First-principles data

Q: What does r2SCAN+rVV10 give for a free-standing (100) film of 8 cation layers cut from tetragonal (P42/nmc) Hf0.5Zr0.5O2 (indexed on a 3.6 × 3.6 × 5.2 Å cell, Hf and Zr in alternate planes, with 3 × (O added as a peroxide) on each face per 37 Å² cell) (remark: not checked against measurements; it may have no barrier to the lower form; only metastable)?
A: The (d_7,8 − d_bulk)/d_bulk for cation planes numbered from the face with higher E_vac is -2.9 %.